Computed values

We ran optB88-vdW//r²SCAN+rVV10 on the reaction O-H* + SiH3Me → O-SiH2Me* + H2 (SiH3Me = methylsilane) on a-Si₂N₂O surface with 1.7 NH₂ nm⁻², 3.4 OH nm⁻² and 3.4 NH nm⁻² (cell footprint 1.18 nm²) (remark: r2SCAN+rVV10 missed its lab check on barriers; its edge-sharing tetrahedra may be unusually reactive; one patch of a glass that a learned potential made; the slab has a lower form) and found that its activation barrier (from the adsorbed state) is 1.40 eV and its transition-state energy (relative to the separated reactants) is 0.92 eV.

When the etch step (*Si)2(*SiH)Si(OH) + H2O(g) + NH3(g) → (*Si)(*SiH)Si(OH)2 + *SiH + NH3(g) (H2O breaking the Si-Si back bond, with NH3 as the proton's relay) on (2×1)-reconstructed Si(100) surface with each dimer atom capped by a single H (computational cell spanning 1.18 nm² in the surface plane) is calculated with HSE06-D3(BJ)//r²SCAN+rVV10 (remark: r2SCAN+rVV10 missed its lab check on barriers; a higher saddle may lie on the way; the saddle covers only a later part of the step), the activation barrier (from the adsorbed state) is 1.58 eV and the transition-state energy (relative to the separated reactants) is 0.54 eV.

We ran HSE06-D3(BJ)//r²SCAN+rVV10 on the ligand transfer F* + Si(CH3)4 → CH3* + SiF(CH3)3, which hands CH3 to a top Si atom (originally bonded to 3 O and 1 F) on amorphous SiO₂ with 4.1×10¹⁴ F atoms/cm² (simulation cell with a 1.45 nm² cross-section parallel to the surface) (remark: r2SCAN+rVV10 missed its lab check on barriers; one patch of a glass that a learned potential made) and found that its activation barrier (from the adsorbed state) is 2.69 eV, its transition-state energy (relative to the separated reactants) is 2.13 eV, its reverse barrier (from the adsorbed products) is 2.64 eV and its overall barrier (largest rise from any state to a later one, desorption included) is 2.69 eV.

We ran optB88-vdW//r²SCAN+rVV10 on the reaction N-H* + SiH3(NiPr2) → N-SiH2(NiPr2)* + H2 (SiH3(NiPr2) = (diisopropylamino)silane) on amorphous Si₃N₄, surface groups: 4.3 NH₂/nm² + 4.3 NH/nm² (cell footprint 1.16 nm²) (remark: r2SCAN+rVV10 missed its lab check on barriers; a lower path may exist; its edge-sharing tetrahedra may be unusually reactive; one patch of a glass that a learned potential made; the slab has a lower form) and found that its activation barrier (from the adsorbed state) is 1.40 eV and its transition-state energy (relative to the separated reactants) is 0.58 eV.

When the ligand transfer F* + Si(CH3)4 → CH3* + SiF(CH3)3, which hands CH3 to a top Zr atom (originally bonded to 6 F) on ZrF₄(-111) in the β phase (simulation cell with a 1.80 nm² cross-section parallel to the surface) is calculated with rev-vdW-DF2//r²SCAN+rVV10 (remark: r2SCAN+rVV10 missed its lab check on barriers), the activation barrier (from the adsorbed state) is 1.89 eV, the transition-state energy (relative to the separated reactants) is 1.50 eV, the reverse barrier (from the adsorbed products) is 1.33 eV and the overall barrier (largest rise from any state to a later one, desorption included) is 1.89 eV.

When the etch step (*Si)2GeCl2 + Cl2(g) → (*Si)GeCl3 + *SiCl (Cl2 breaking the Ge-Si back bond; once the site has reacted with 1 Cl2) on Si₀.₅Ge₀.₅(100)-(2×1) with one Cl per dimer atom (one Ge at the site coordinated before the step to Cl at 2.14 and 2.24 Å and Si at 2.37 and 2.46 Å, 1.22 nm² simulation cell) is calculated with HSE06-D3(BJ)//r²SCAN+rVV10 with a CCSD(T) cluster correction (remark: r2SCAN+rVV10 missed its lab check on barriers; a lower path may exist; includes the strain of a crowded layer; one random arrangement of the alloy), the activation barrier (from the adsorbed state) is 0.93 eV, the transition-state energy (relative to the separated reactants) is 0.72 eV, the reverse barrier is 3.10 eV and the overall barrier (largest rise from any state to a later one) is 0.93 eV.

We ran r²SCAN+rVV10 on the reaction Hf(OtBu)4 → Hf(OtBu)3* + OtBu* (Hf(OtBu)4 = tetrakis(tert-butoxo)hafnium) on pristine C54-TiSi₂(001) (cell footprint 1.57 nm²) (remark: this method missed its lab check on barriers; the saddle may be that of another motion; the slab has a lower form) and found that its activation barrier (from the adsorbed state) is 0.82 eV and its transition-state energy (relative to the separated reactants) is -2.72 eV.

We ran rev-vdW-DF2//r²SCAN+rVV10 on the reaction SiH4(g) → SiH3* + H* (dissociative adsorption) at the two atoms of one dimer (bare Ge and bare Ge) on 2×1-reconstructed clean Ge(001) (cell cross-section 2.56 nm² parallel to the surface) (remark: r2SCAN+rVV10 missed its lab check on barriers) and found that its activation barrier (from the adsorbed state) is 0.68 eV, its transition-state energy (relative to the separated reactants) is 0.40 eV, its reverse barrier is 1.56 eV and its overall barrier (largest rise from any state to a later one) is 0.68 eV.

When the reaction Ru(EtCp)2 → Ru(EtCp)* + EtCp* (Ru(EtCp)2 = bis(ethylcyclopentadienyl)ruthenium) on bare amorphous Al2O3 (1.11 nm² cell) is calculated with ωB97M-V//r²SCAN+rVV10 (remark: r2SCAN+rVV10 missed its lab check on barriers; includes a rearrangement of the surface; one patch of a glass that a learned potential made; the saddle covers only part of the step), the activation barrier (from the adsorbed state) is 2.44 eV.

When the reaction In-O + H2O → In-OH + H-O of one molecule with one In-O bond in non-crystalline In₂O₃ (breaking one 2.07 Å bond picked so that both TS and product lie low in energy, where the target In has 5 bonds to O and the outgoing O has 3 to In, the breaking one meeting the others at 90° and 143°) is calculated with r²SCAN on r²SCAN+rVV10 geometries (remark: barely checked against measurements; a learned potential made the glass; other bonds change too; probably about 0.2 eV too low, to judge by coupled cluster on molecules; the search is unsure in glasses with a metal; includes the molecule's move from another atom, where it may react more easily; the attacked bond doesn't fully break; a higher saddle may lie on the way), the activation barrier (from the molecule's lowest state beside the bond) is 0.10 eV.

We ran rev-vdW-DF2//r²SCAN+rVV10 on the reaction Ru(PhEt)(Et-chd) → Ru(PhEt)* + Et-chd* (Ru(PhEt)(Et-chd) = (1-ethyl-1,4-cyclohexadiene)(ethylbenzene)ruthenium) on clean Ru(0001) (cell footprint 1.01 nm²) (remark: r2SCAN+rVV10 missed its lab check on barriers; a higher saddle may lie on the way; crowded by its periodic images; the adsorbed molecule has a nearly broken bond) and found that its activation barrier (from the adsorbed state) is 1.16 eV.

When the reaction Ru(chd)(CO)3 → Ru(chd)(CO)2* + CO (Ru(chd)(CO)3 = tricarbonyl(1,3-cyclohexadiene)ruthenium) on TiN(111) surface with a full O monolayer at bulk-continuation N sites, one in three O present as O-H (cell footprint 0.93 nm²) is calculated with r²SCAN+rVV10 (remark: this method missed its lab check on barriers), the activation barrier (from the adsorbed state) is 1.72 eV and the transition-state energy (relative to the separated reactants) is 0.82 eV.

We ran rev-vdW-DF2//r²SCAN+rVV10 on the reaction MoF6 → MoF5* + F* (dissociative adsorption) on clean Rh(111) (cell cross-section 0.99 nm² parallel to the surface) (remark: r2SCAN+rVV10 missed its lab check on barriers; its electronic state is in doubt; r2SCAN+rVV10's magnetism here may be an artefact) and found that its activation barrier (from the adsorbed state) is 0.42 eV, its transition-state energy (relative to the separated reactants) is -0.45 eV, its reverse barrier is 0.05 eV and its overall barrier (largest rise from any state to a later one) is 0.42 eV.

We ran r²SCAN+rVV10 on the reaction PH2(tBu) → C4H10P* + H* (by P-H scission, with the H going to the surface's O; PH2(tBu) = (tert-butyl)phosphine) on amorphous HfO₂ with 6.7×10¹⁴ OH/cm² (cell footprint 1.19 nm²) (remark: this method missed its lab check on barriers; one patch of a glass that a learned potential made; other bonds change too) and found that its activation barrier (from the adsorbed state) is 1.05 eV and its transition-state energy (relative to the separated reactants) is 0.04 eV.